Calculated properties

Within r2SCAN+D3(BJ), a 2D form of ordered NiTe$_{0.5}$Se$_{1.5}$ (R-3m) (1 ML) is found to have a mean distance to the nearest neighbour of 2.400 Å, a height between the outermost atoms of 3.040 Å and a lattice constant a of 7.064 Å. Within DFT-LDA, PdPt$_{3}$Ge$_{2}$ (Pmc2$_{1}$) is found to have a density of states within about 0.4 eV of the Fermi level of 0.206 states/eV per atom.